CaPb2As2O6 [C2/m]; r2SCAN; electron effective mass in a direction tilted 10 degrees from the c axis 0.38 m_0; electron effective mass along b 0.66 m_0; electron eff. mass (10° off the (100) normal) 1.3 m_0
Sr3Cu2Cd2P4 [P-3m1]; r2SCAN; conduction-band effective mass parallel to the ab plane 0.63 m_0; c-axis electron effective mass 0.59 m_0
SrLaMnRuO$_{6}$ [No. 7]; r²SCAN+U; conduction-band effective mass at 27° from [101] 2.0 m_0; electron effective mass along b 2.4 m_0; conduction-band effective mass at 8° from [10$\bar{1}$] 5.5 m_0
EuGd(PO$_{4}$)$_{2}$ [No. 119]; r2SCAN; conduction-band effective mass parallel to the ab plane 38 m_0; c-axis electron effective mass 25 m_0
lanthanum tetraphosphate (La$_{2}$P$_{4}$O$_{13}$) [No. 20]; r2SCAN; electron effective mass along a 8.9 m_0
K2AgAuS2 [C2/m]; r²SCAN+rVV10; m$_{e}$* (9° from c*) 0.33 m_0; electron effective mass at 9° from the a axis 0.42 m_0; electron effective mass along b 0.98 m_0
NaNiF$_{4}$ [No. 14]; r²SCAN+U; c-axis electron effective mass 5.2 m_0; electron effective mass along b 9.2 m_0
ordered SrBr$_{0.5}$Cl$_{1.5}$ [No. 38]; r²SCAN+rVV10; electron effective mass along a 0.40 m_0; c-axis electron effective mass 0.47 m_0; electron effective mass along b 0.48 m_0
Sc$_{3}$TiO$_{6}$ [No. 2]; r²SCAN+U; electron effective mass at 12° from the a axis 2.1 m_0; effective electron mass at 19° to the b* axis 4.1 m_0; electron effective mass in a direction tilted 19 degrees from the c axis 12 m_0
C$_{16}$H$_{17}$NO$_{2}$ [No. 2]; r²SCAN+rVV10; m$_{e}$* at 6° from b 3.1 m_0; electron effective mass at 12° from the a axis 23 m_0
Y$_{3}$ScO$_{6}$ [No. 36]; r2SCAN; c-axis electron effective mass 2.8 m_0; electron effective mass along b 3.9 m_0; electron effective mass along a 7.7 m_0
Cs$_{3}$Tl(SeO$_{4}$)$_{2}$ [No. 164]; r2SCAN; conduction-band effective mass parallel to the ab plane 0.47 m_0; c-axis electron effective mass 1.1 m_0
C$_{9}$H$_{13}$NO$_{3}$ [No. 2]; r²SCAN+rVV10; m$_{e}$* (11° from c*) 1.9 m_0; electron effective mass at 10° from the a axis 6.9 m_0; effective electron mass at 11° to the b* axis 24 m_0
K$_{2}$CmF$_{6}$ [No. 71]; r2SCAN; electron effective mass along a 4.3 m_0; electron effective mass along b 6.9 m_0
CaAlF5 [P212121]; r2SCAN; c-axis electron effective mass 0.54 m_0; electron effective mass along b 0.55 m_0; electron effective mass along a 0.57 m_0
Mn$_{2}$O$_{3}$F [No. 38]; r²SCAN+U; c-axis electron effective mass 0.47 m_0; electron effective mass along a 2.8 m_0
C6H6CdN4 [P-1]; r²SCAN+rVV10; conduction-band effective mass at 12° from [011] 5.9 m_0; conduction-band effective mass at 24° from [01$\bar{1}$] 8.8 m_0; electron eff. mass (18° off the (100) normal) 15 m_0
Cs$_{2}$LaPrSe$_{4}$ [No. 10]; r²SCAN+rVV10; electron effective mass along b 0.52 m_0; electron effective mass at 8° from the a axis 0.54 m_0; m$_{e}$* (8° from c*) 0.64 m_0
SO$_{2}$ClF [No. 29]; r²SCAN+rVV10; electron effective mass along a 1.2 m_0; c-axis electron effective mass 1.4 m_0; electron effective mass along b 2.6 m_0
Ca8Mn5Ti3O24 [P4/mmm]; r²SCAN+U; conduction-band effective mass parallel to the ab plane 0.27 m_0
Cs$_{4}$SmTb$_{3}$Se$_{8}$ [No. 166]; r²SCAN+rVV10; conduction-band effective mass parallel to the ab plane 0.43 m_0; c-axis electron effective mass 0.57 m_0
BaPbGeS$_{4}$ [No. 11]; r²SCAN+rVV10; electron effective mass at 15° from the a axis 0.24 m_0; electron effective mass along b 0.80 m_0; m$_{e}$* (15° from c*) 2.6 m_0
SnGeVO$_{6}$ [No. 102]; r²SCAN+U; conduction-band effective mass parallel to the ab plane 2.9 m_0; c-axis electron effective mass 24 m_0
KSrBP2O8 [Cc]; r2SCAN; m$_{e}$* (⊥ ab) 0.52 m_0; electron effective mass along a 0.56 m_0; electron effective mass along b 0.57 m_0
C11H9BrN2O2 [P-1]; r²SCAN+rVV10; conduction-band effective mass at 13° from [11$\bar{1}$] 5.1 m_0; electron effective mass at 13° from the a axis 8.1 m_0; m$_{e}$* at 20° from b 25 m_0
Bi$_{6}$AtO$_{12}$ [No. 148]; r²SCAN+rVV10; conduction-band effective mass parallel to the ab plane 7.8 m_0; c-axis electron effective mass 3.3 m_0
LiSrLa$_{3}$MnO$_{8}$ [No. 38]; r²SCAN+U; c-axis electron effective mass 3.5 m_0; electron effective mass along b 7.3 m_0; electron effective mass along a 8.2 m_0
NaLaNiWO$_{6}$ [No. 11]; r²SCAN+U; electron effective mass along b 2.6 m_0; electron eff. mass (20° off the (100) normal) 16 m_0; electron effective mass in a direction tilted 20 degrees from the c axis 33 m_0
Cs$_{3}$ZnF$_{5}$ [No. 140]; r2SCAN; conduction-band effective mass parallel to the ab plane 0.56 m_0; c-axis electron effective mass 0.49 m_0
Ag$_{2}$CdGaF$_{8}$ [No. 10]; r2SCAN; electron effective mass along b 4.4 m_0; conduction-band effective mass at 3° from [101] 17 m_0
C$_{8}$H$_{22}$Br$_{2}$Si$_{3}$ [No. 15]; r²SCAN+rVV10; m$_{e}$* along [101] 0.69 m_0; electron effective mass along b 1.8 m_0; electron effective mass in a direction tilted 20 degrees from the c axis 42 m_0
BaSnN$_{2}$ [No. 122]; r2SCAN; conduction-band effective mass parallel to the ab plane 0.36 m_0; c-axis electron effective mass 0.29 m_0